Simulation summary

| Formula | System | Method | Remark | Result |
|---|---|---|---|---|
| Ir2CoNi | (100) film, about 7 Å thick, with Fe for the outermost Co | GGA-PBEsol | doubtful: the run may have ended in a false, metastable or unconverged electronic or spin state | electronic DOS in a window of about ±0.2 eV centered on the Fermi energy 1.442 states/eV per atom; spin polarisation near the Fermi level -17.97 % |
| infinite-layer CuSrO₂ | As_Cu defect, 1 of 8 replaced | r²SCAN | doubtful | substitution energy -0.36 eV |